DFT results

Within r2SCAN+rVV10 with HSE06 band edges, ML GaS in contact with Ta₂Se (remark: this method failed a lab check: a barrier's change between two contacts, against spectra) is found to have an electron barrier height of 0.380 eV and a hole barrier height of 2.89 eV. CsCl-type HoHg(100)/spinel Co₃O₄(100) was studied in r2SCAN+rVV10, where its minimum interfacial distance equals 2.08 Å and its interface dipole equals -1.85 eV. hexagonal Mg(0001)/hexagonal BeO(101̄0), lattice match 3 was studied in r2SCAN+rVV10 with HSE06 band edges (remark: this method failed a lab check: a barrier's change between two metals on one substrate), where its electron barrier height equals 4.35 eV and its hole barrier height equals 5.25 eV. Fm-3m LaMg3(111) on Im-3m W(111), fit 3 was studied in r2SCAN+rVV10, where its minimum interfacial distance equals 2.99 Å. Within r2SCAN+rVV10, orthorhombic Ir₂Si(010)/cubic CoSi₂(110) is found to have a work of separation per unit area of 4.46 J/m², a minimum interfacial distance of 2.32 Å and a contact potential across the interface of 0.227 eV. ML TiS₃ in contact with ZrSiTe was studied in r2SCAN+rVV10 with HSE06 band edges (remark: this method failed a lab check: a barrier's change between two contacts, against spectra), where its electron barrier height equals 0.380 eV and its hole barrier height equals 0.736 eV. Within r2SCAN with HSE06 band edges, Mn₃Rh/a-Al₂O₃ (remark: a learned potential made the glass; doubtful) is found to have a hole barrier height of 3.99 eV. Within r2SCAN+rVV10, orthorhombic MoP₂(111)/orthorhombic Sb₂S₃(100) is found to have a minimum interfacial distance of 2.48 Å and an interface dipole of 0.323 eV.